{"formula": "an O vacancy near the interface of nitrided SiO2 on the polar faces of 4H-SiC", "case": "2.3 Å into the amorphous SiO2 from interface 1, the Si face, (0001), of 4H-SiC against nitrided SiO2, total charge +1, reaction: Si-H-Si → Si-Si + H on a nearby anion", "xc": "HISS", "remark": "one path at one site in one model; a higher saddle may be missing; the products have a lower arrangement; not checked against measurements", "E_a,rev [eV]": 1.54}